{"compound": "tantalum lead sulfide TaPbS2", "space_group": "P6_3/mmc, No. 194", "system": "Ta_Pb^0, 32-atom cell, μ_i = μ_i(pure element)", "method": "PBEsol", "remark": "doubtful", "defect formation enthalpy ΔH_f [eV]": 2.7}
{"compound": "In2Ga3AlN6", "space_group": "P3m1", "system": "neutral Al-on-In antisite (site 2 of 2), 36-atom cell, from the pure elements", "method": "r²SCAN+D4", "defect formation enthalpy ΔH_f [eV]": -3.6}
{"compound": "B2 AlRu", "space_group": "Pm-3m, No. 221", "system": "V_Al^0, 32-atom cell, Al-rich growth conditions", "method": "r²SCAN+SOC", "defect formation enthalpy ΔH_f [eV]": 4.7}
{"compound": "magnesium zinc oxide MgZn2O3", "space_group": "P3m1, No. 156", "system": "Zn_i^0, 36-atom cell, μ_i = μ_i(pure element)", "method": "PW91", "remark": "doubtful: it includes the strain energy of another functional's geometry", "defect formation enthalpy ΔH_f [eV]": 3.8}
{"compound": "Al3GaP3As", "space_group": "R3m, No. 160", "system": "V_P^0 (next to 1 Al and 3 Ga), 32-atom cell, μ_i = μ_i(pure element)", "method": "PET-OMat-S (machine-learned potential)", "defect formation enthalpy ΔH_f [eV]": 3.2}
{"compound": "PdTeSe", "space_group": "P3m1", "system": "neutral Te vacancy, 27-atom cell, from the pure elements", "method": "LDA", "defect formation enthalpy ΔH_f [eV]": 2.0}
{"compound": "stannite Cu2HgGeS4", "space_group": "I-42m", "system": "neutral Ge-on-Hg antisite, under +1.5% of biaxial strain in the (001) plane, 32-atom cell, from the pure elements", "method": "MACE-MPA-0+D3(BJ) (machine-learned potential)", "defect formation enthalpy ΔH_f [eV]": 0.4}
{"compound": "Zn2CdS2Se", "space_group": "P3m1, No. 156", "system": "O_i^0, 24-atom cell, μ_i = μ_i(pure element)", "method": "MACE-MPA-0 (machine-learned potential)", "remark": "doubtful", "defect formation enthalpy ΔH_f [eV]": -0.4}
{"compound": "TiIrSi", "space_group": "Pnma", "system": "neutral Ir vacancy, 24-atom cell, from the pure elements", "method": "PBEsol", "defect formation enthalpy ΔH_f [eV]": 3.1}
{"compound": "CdCl2", "system": "neutral Cd vacancy in a sheet, 36-atom cell, Cd-rich", "method": "WC", "defect formation enthalpy ΔH_f [eV]": 5.8}
{"compound": "MoTiS2Se2", "space_group": "P3m1, No. 156", "system": "Mo_i^0, 24-atom cell, μ_i = μ_i(pure element)", "method": "r²SCAN+rVV10", "defect formation enthalpy ΔH_f [eV]": -0.9}
{"compound": "Si2GeN4", "space_group": "P1, No. 1", "system": "V_Si^0 (site 8 of 8), 28-atom cell, μ_i = μ_i(pure element)", "method": "r²SCAN+rVV10", "remark": "doubtful: it includes the strain energy of another functional's geometry", "defect formation enthalpy ΔH_f [eV]": 11.8}
{"compound": "ZrTiN2", "space_group": "Cmmm", "system": "neutral N vacancy (site 2 of 4), 32-atom cell, from the pure elements", "method": "PET-MAD-S 1.6 (machine-learned potential)", "defect formation enthalpy ΔH_f [eV]": 2.9}
{"compound": "Zn2Mg2S3Se", "space_group": "P3m1, No. 156", "system": "Mg_i^0, 32-atom cell, μ_i = μ_i(pure element)", "method": "PBEsol", "defect formation enthalpy ΔH_f [eV]": 1.1}
{"compound": "C15 Fe2Hf", "space_group": "Fd-3m, No. 227", "system": "Fe_Hf^0, 24-atom cell, Hf-rich growth conditions", "method": "PET-OMat-S (machine-learned potential)", "defect formation enthalpy ΔH_f [eV]": 1.6}
{"compound": "niobium oxide NbO2", "system": "V_O^0 in a sheet, 36-atom supercell at +1% equibiaxial in-plane strain, niobium-rich environment", "method": "PBE", "defect formation enthalpy ΔH_f [eV]": -0.7}